Simulation summary

Calculations on trigonal Al2PAs in P3m1, No. 156 (+1.5% axial strain in the [11-20] direction) with LDA (remark: without LO-TO splitting) yield a highest zone-center phonon of 462 cm⁻¹.

With PET-OMAD-S (machine-learned potential), we obtain for monoclinic LaAgW2O8 in C2/m, No. 12 (remark: without LO-TO splitting) a highest zone-center phonon of 908 cm⁻¹.